XeF2 on an initially clean (100) surface of MgO, molecular adsorption, coverage 0.71 nm⁻²
functional: ωB97M-V//r²SCAN+rVV10
remark: not checked against measurements; at best metastable, as a reacted form is lower in r2SCAN+rVV10
adsorption energy (negative if bound): -0.52 eV

Ti(NMe2)4 adsorbed on bare In0.5Ga0.5As(110), molecular adsorption, coverage 0.51 nm⁻²
functional: ωB97M-V//r²SCAN+rVV10
remark: the same calculation in r2SCAN+rVV10 missed its lab check; the alloy is an ordered stand-in
adsorption energy (negative if bound): -1.62 eV

Ru(Me-amd)2(CO)2 adsorbed on Ru(0001) precovered with 5.0 O per nm², 1.59 nm² cell, Me-amd: N,N'-dimethylacetamidinate
functional: RPBE//rev-vdW-DF2
remark: the same calculation in rev-vdW-DF2 missed its lab check on clean surfaces
adsorption energy (negative if bound): 0.35 eV
change in adsorption energy from the clean surface (positive if weaker): 1.13 eV

CH2CCHNCH2 adsorbate on Al/Cu-terminated θ-phase CuAl2(101)
functional: rev-vdW-DF2
remark: this method missed its lab check
adsorption energy (negative if bound): -2.70 eV
formation energy (against CH4(g), NH3(g) and H2(g)): 4.84 eV

Ni(iPr-dad)2 adsorbed on Ni/Si-terminated NiSi(111) precovered with 3.9 Cl per nm², 1.54 nm² cell, iPr-dad: 1,4-diisopropyl-1,4-diazabutadiene
functional: r²SCAN+rVV10//rev-vdW-DF2
remark: the same calculation in rev-vdW-DF2 missed its lab check on clean surfaces; includes a transfer of charge that depends on the cell, and is probably overstated; the search may have missed a lower arrangement of the layer
adsorption energy (negative if bound): -1.49 eV

Al(CH3)3 on the Al-terminated (110) surface of Al3Ta precovered with 17.9 Ta/nm², A = 1.4 nm²
functional: optB88-vdW//rev-vdW-DF2
remark: the same calculation in rev-vdW-DF2 missed its lab check on clean surfaces; an adsorbed state may be short-lived; it may split as it lands
adsorption energy (negative if bound): -2.94 eV

RhCl(CO)2 adsorbed on Rh(111) precovered with 15.9 Zn per nm², 1.01 nm² cell
functional: r²SCAN+rVV10//rev-vdW-DF2
remark: the same calculation in rev-vdW-DF2 missed its lab check on clean surfaces; it may split as it lands; the slab's lower magnetic state isn't used
adsorption energy (negative if bound): -2.55 eV
change in adsorption energy from the clean surface (positive if weaker): 1.59 eV

CF4 on C-type (bixbyite) In2O3(111) after fluorination to 3.4 bridging F per square nanometre, molecular adsorption, coverage 0.56 nm⁻²
functional: RPBE-D3//r²SCAN+rVV10
remark: not checked against measurements
adsorption energy (negative if bound): -0.15 eV

acetic acid adsorbed on fluorinated wurtzite ZnO(0001), with 5.6 bridging F per nm², molecular adsorption, coverage 0.92 nm⁻²
functional: ωB97M-V//r²SCAN+rVV10
remark: not checked against measurements; the slab has an unscreened polarization field; at best metastable, as a reacted form is lower in r2SCAN+rVV10
adsorption energy (negative if bound): -1.54 eV

SiMe2(NMe2)2 adsorbed on chlorinated rutile TiO2(110), with 2.6 terminal Cl and 2.6 bridging Cl per nm², coverage 0.87 per nm², intact
functional: HSE06-D3//r²SCAN+rVV10
remark: not checked against measurements; the program warned about an electronic state; the gap nearly closes, so it's sensitive to the cell and method; depends on the slab's thickness
adsorption energy (negative if bound): -0.93 eV

H2(ads) on (Al,Sc)-terminated Al3Sc(111) with Cl preadsorbed at 8.6 nm⁻², A = 1.16 nm²
functional: optB88-vdW//rev-vdW-DF2
remark: the same calculation in rev-vdW-DF2 missed its lab check on clean surfaces
adsorption energy (negative if bound): -0.08 eV

CH2CCH2/NiSi2(111) (Si termination, CH3 precoverage 5.2 nm⁻²), A = 1.15 nm²
functional: rev-vdW-DF2
remark: this method missed its lab check on clean surfaces
adsorption energy (negative if bound): -1.51 eV
change in adsorption energy from the clean surface (positive if weaker): 0.53 eV